DFT results

AgBr₂IRb₂ (Pnma, orthorhombic) was studied in HSEsol, where its net spin moment equals 0.00 μB per atom.
FeKO₈Se₂ (C2/m, monoclinic) was studied in r²SCAN+U, where its net spin moment equals 0.00 μB per atom.
Within optB86b-vdW, BaPb2Sb2 (P-3m1) is found to have a net spin moment of 0.00 μB per atom.
Within r²SCAN+U, AgMn2FeO6 (C2/m) is found to have a net spin moment of 0.00 μB per atom.
Within r2SCAN meta-GGA, AgCu₄Zr (F-43m, cubic) is found to have a net spin moment of 0.00 μB per atom.
Within DFT (PBE), ScFe4Si2 (Pnnm) is found to have a net spin moment of 0.00 μB per atom.
Within vdW-DF-cx, lanthanum monobromide (P-3m1, trigonal) (remark: the magnetic order is undecided) is found to have a net spin moment of 0.43 μB per atom.
KSbTi (P4/nmm, tetragonal) was studied in r²SCAN+rVV10 (remark: the magnetic order is undecided), where its net spin moment equals 0.67 μB per atom.
Within r²SCAN+rVV10, BaBi₄Cd₃K (Cmc2₁, orthorhombic) is found to have a net spin moment of 0.00 μB per atom.
Within DFT (PBEsol), CuGa₄S₈Zn (P1, triclinic) (remark: the magnetic order is undecided) is found to have a net spin moment of 0.04 μB per atom.
Within r2SCAN meta-GGA, NaMn3O4 (C2/m) is found to have a net spin moment of 0.00 μB per atom.
I₆Rb₂Th (Fm-3m, cubic) was studied in HSEsol, where its net spin moment equals 0.00 μB per atom.
Within DFT (PBEsol), monoclinic wolframite-type CuWO4 (P2/c) is found to have a net spin moment of 0.00 μB per atom.
HNi₁₀ (P4/m, tetragonal) was studied in r2SCAN meta-GGA, where its net spin moment equals 0.63 μB per atom.
Within r2SCAN meta-GGA, Al₂Sn₂Sr₃ (Immm, orthorhombic) is found to have a net spin moment of 0.00 μB per atom.
Within r2SCAN meta-GGA, BCsS₆Sn₂ (P1, triclinic) is found to have a net spin moment of 0.00 μB per atom.